Simulation summary

Q: What does HSE06 hybrid DFT give for Al on Ga's site next to a vacancy of Ga in wurtzite GaN (P63mc) (charge -1, spin 1, about C1 symmetry, nucleus: Ga with 4 N at 1.92 to 1.96 Å, 1.92 Å from the atom with the most spin, the 2nd highest in isotropic coupling's size of 3 such) (remark: the isotropic part lacks core polarization)?
A: The isotropic ⁶⁹Ga hyperfine coupling a is -51.3 MHz and the axial ⁶⁹Ga hyperfine coupling b (A∥ = a + 2b) is 0.53 MHz.

Task: estimate the HSE06 hybrid DFT result for oxygen-site nitrogen neighboring a hydrogen interstitial (N_{O}–H_{i}) in monoclinic gallium(III) oxide (charge +1, spin 1/2, on the O site with 3 Ga at a mean 1.87 Å, about C1 symmetry, nucleus: Ga with 3 O at 1.83 to 1.87 Å and 1 N at 1.89 Å, 1.89 Å from the atom with the most spin) (remark: this charge is never the stable one; the isotropic part lacks core polarization).
Answer: isotropic ⁶⁹Ga hyperfine coupling a -120 MHz and axial ⁶⁹Ga hyperfine coupling b (A∥ = a + 2b) 2.81 MHz

Task: estimate the r2SCAN on HSE06 geometries result for oxygen-site sulfur (S_{O}) in monoclinic InGaZnO4 (IGZO) (P2/m) (Ga and Zn ordered in rows, charge +3, spin 1/2, on the O site with 3 In and 1 Zn at a mean 2.12 Å, about C1 symmetry, nucleus: Ga with 5 O at 1.86 to 2.15 Å, 4.13 Å from the atom with the most spin) (remark: this charge is never the stable one; the isotropic part lacks core polarization; in a test radical the isotropic part was over 25% off the all-electron value).
Answer: isotropic ⁶⁹Ga hyperfine coupling a -5.92 MHz and axial ⁶⁹Ga hyperfine coupling b (A∥ = a + 2b) -0.26 MHz

Q: What does HSE06 hybrid DFT give for a vacant arsenic site neighboring a hydrogen interstitial (Va_{As}–H_{i}) in GaAs (gallium(III) arsenide) (charge -1, spin 1/2, about C1 symmetry, nucleus: Ga with 3 As at 2.49 to 2.67 Å, 1 Ga at 2.73 Å and 1 H at 2.77 Å, 3.62 Å from the atom with the most spin) (remark: this charge is never the stable one; rough, as it's sensitive to the k-mesh; the isotropic part lacks core polarization)?
A: The isotropic ⁶⁹Ga hyperfine coupling a is 294 MHz and the axial ⁶⁹Ga hyperfine coupling b (A∥ = a + 2b) is 5.82 MHz.